{"compound": "amorphous multicomponent oxide with In, Ga and Zn cations in a mole ratio of 1:1:2", "system": "O atom (neighbours Zn at 1.89 Å (which has 4 O), Zn at 1.91 Å (4 O), In at 2.03 Å (6 O)), defect-free, melt-quenched sample 5, broadened by 1 eV, energy scale aligned to the experimental peak of ZnO", "method": "r2SCAN with a full core hole", "remark": "such values missed their lab check; a learned potential made the glass", "peak energy of the O K-edge absorption (5th of 5 peaks) [eV]": 543.4}
{"compound": "Ti", "space_group": "P6₃/mmc, no. 194", "system": "freestanding 1.16-nm-diameter nanowire oriented along the [21̄1̄0] direction, periodic cell of 18 atoms, current parallel to the wire, at 300 K", "method": "PBEsol on rescaled r2SCAN geometries", "remark": "not checked against measurements; partly reconstructed from the ideal cut; a lower magnetic state may have been missed; another spin state competes", "ballistic conductance [G₀]": 9.35, "ballistic conductance per cross-sectional area [×10¹⁵ S/m²]": 0.699, "ratio to the bulk's ballistic conductance per area": 1.07, "ratio to the bulk's conductivity (at the same constant relaxation time)": 0.631, "share of the ballistic conductance in the majority spin channel [%]": 42}
{"compound": "gas-phase dissociative ionization e⁻ + Ti(MeCp)H3 → Ti(MeCp)H2 + H⁺ + 2 e⁻", "method": "CCSD(T)//ωB97X-D3(BJ)", "remark": "not checked against measurements; some of this molecule's thresholds have a large triples correction", "thermochemical threshold energy at 0 K [eV]": 16.12}
{"compound": "O vacancy filled by one H in amorphous In-Ga-Mg oxide, In:Ga:Mg atomic ratio 1:1:1", "method": "HISS", "remark": "a learned potential made the glass; not checked against measurements", "standard deviation over sites of the lowest single-hop barrier (charge +1, from H on metal to a hydroxyl) [eV]": 0.36, "standard deviation over sites of the lowest single-hop barrier (charge +1, H moves among the metals) [eV]": 0.69}